First-principles data

With LAK on r2SCAN geometries, we obtain for an O vacancy (charge +1; the missing O was bonded to 1 In, 1 Ga and 2 Zn; nearest metals Ga at 2.0 Å, In at 2.1 Å, Zn at 2.7 Å, Zn at 2.8 Å and In at 3.3 Å) in reduced-density amorphous InGaZnO$_{4}$ (ρ = 4.75 g cm⁻³) (remark: not checked against measurements; a learned potential made the glass; this form is never the stable one in HSE06) a root-mean-square width of the entire electron spin resonance spectrum arising from indium, gallium and hydrogen hyperfine interactions of 371.2 mT, a second-moment width √M$_{2}$ of the full In, Ga and H ESR hyperfine envelope omitting the nucleus with the largest share of M$_{2}$ of 73.4 mT and a spin participation ratio (as a fraction of a cell of about 170 atoms) of 0.055.